First-principles data

* Sc5O7 in No. 12: DFT (PBEsol) modulus of rigidity (G) 93 GPa, Young's modulus of elasticity 240 GPa